Calculated properties

formula; symmetry; case; functional; remark; result
anticotunnite lithium sulphide (010); -; thickness t = 9.4 Å; rVV10; -; calculated minimum direct band gap 2.953 eV
O8 Ti1 V3; Immm, orthorhombic; -; DFT-PBEsol; -; calculated band gap 0.00 eV
Mo1 S2 Se2 Ti1; P3m1, trigonal; neutral Ti vacancy defect, pure-element reservoirs, 24-atom supercell; PET-MAD-S 1.6 (machine-learned potential); doubtful: it includes the strain energy of another functional's geometry; E_form 4.85 eV
Gd1 K1 Te2; R-3m, rhombohedral; neutral H interstitial, simulation box of 28 atoms; DD-r²SCANH; doubtful; "calculated widest DOS gap near the Fermi level E_F 1.240 eV; calculated highest occupied to lowest unoccupied eigenvalue gap 1.240 eV"